DFT results

* Mg3YPd4 in P4/mmm: PET-OMAD-S (machine-learned potential) Voigt–Reuss–Hill shear modulus 22.65 GPa, isotropic Young's modulus in the Voigt–Reuss–Hill (VRH) scheme 62.94 GPa, elastic stiffness c11 144.7 GPa, elastic stiffness c12 47.38 GPa, elastic stiffness c13 89.81 GPa, elastic stiffness c33 113.0 GPa
* LiIrBiAsO6 in R3: PBEsol heat of formation -1.26 eV per atom
* SrAuZn in Imma, on the lattice of SrRhZn: MS-B86bl calculated band gap 0.00 eV
* Cu2TlAlS4 in I-42m: PBEsol Voigt–Reuss–Hill shear modulus 27.96 GPa, isotropic Young's modulus in the Voigt–Reuss–Hill (VRH) scheme 74.84 GPa, elastic stiffness c11 99.15 GPa, elastic stiffness c12 65.98 GPa, elastic stiffness c13 65.89 GPa, elastic stiffness c33 100.0 GPa
* Ag2InGaGeO6 in C2: r²SCAN calculated band gap 1.20 eV
* Sc2TiRh3 in Cmmm: PBEsol wavenumber of the lowest-lying optical phonon at the Brillouin zone centre (negative if imaginary) 90.04 cm^-1
* Y2Ga3N5 in Imm2: PET-MAD-S 1.6 (machine-learned potential) heat of formation -1.02 eV per atom
* ordered Cs0.2Rb0.8F in C2/m: HSE06 calculated band gap 7.51 eV
* La2SSe2 in Immm: PBEsol wavenumber of the lowest-lying optical phonon at the Brillouin zone centre (negative if imaginary) 74.51 cm^-1, orientationally averaged electronic relative permittivity εr,∞ 6.387, polarization-averaged long-wavelength refractive index 2.527
* GeSe2 in P3121: PBEsol wavenumber of the lowest-lying optical phonon at the Brillouin zone centre (negative if imaginary) 24.69 cm^-1
* HfTa2W3C6 in P4/mmm: PBEsol heat of formation -0.31 eV per atom
* MgCdZnO3 in P3m1, at 5 GPa: r²SCAN unit cell dimension a 3.268 Å, lattice parameter c 8.282 Å, ρ 5.421 g/cm3, mean nearest-neighbor separation 1.974 Å, shortest Cd–neighbor distance in the first coordination shell 2.146 Å, d_max from Cd to its first coordination shell 2.174 Å
* V6GaSb in Pm-3: HSEsol+SOC V/N 13.6 Å^3/atom
* Pt4Sn3SiS4 in P1: r²SCAN V/N 18.8 Å^3/atom
* ScAu2Sn in P4/mmm: PBEsol elastic stiffness c13 102.9 GPa, elastic stiffness c33 162.3 GPa, elastic stiffness c44 44.08 GPa, free-carrier plasma energy averaged over all directions 6.270 eV, ωp (basal plane) 5.279 eV, ωp ∥ c 7.886 eV
* LaHI2 in R3m: PBEsol+D3 (remark: doubtful) conduction-band effective mass 1.04 mₑ